{"compound": "VTaGe", "space_group": "I4/mmm", "method": "HSE06 hybrid DFT", "remark": "doubtful: the cell is unstable against strain in DFT", "bulk modulus [GPa]": 176}
{"compound": "BaPdF5", "space_group": "Immm", "method": "DFT-LDA", "theoretical band gap [eV]": 0.00}
{"compound": "SrMgGe4", "space_group": "P6/mmm", "method": "PET-OMat-S (machine-learned potential)", "bulk modulus [GPa]": 44}
{"compound": "Hg3Zn3SeTe5", "space_group": "P3m1", "method": "r2SCAN meta-GGA", "volume [Å³ per atom]": 31.0}
{"compound": "Lu3NbO7", "space_group": "Pnma", "method": "r2SCAN meta-GGA", "remark": "doubtful", "mean electron mass [electron masses]": 2.49}
{"compound": "antifluorite Mg2Ge", "space_group": "Fm-3m", "method": "rSCAN", "theoretical smallest direct gap [eV]": 1.607, "measured": "smallest direct gap = 1.64 eV (antifluorite, E0 transition at k = 0, tentative assignment, electroreflectance)"}
{"compound": "Sn3Ge3Cl16", "space_group": "P1", "system": "+3% uniaxial strain along [100]", "method": "r2SCAN+rVV10", "lattice constant a [Å]": 6.519, "lattice constant b [Å]": 6.953, "lattice constant c [Å]": 13.05, "density [g/cm³]": 3.251, "mean distance to the nearest neighbour [Å]": 2.359, "shortest distance from Ge to its first shell of neighbours [Å]": 2.187}
{"compound": "SnCd3S4", "space_group": "Pm", "method": "DFT (PBEsol)", "refractive index at 193 nm": 1.889, "extinction coefficient at 193 nm": 1.943, "long-wavelength refractive index (mean over directions)": 2.730}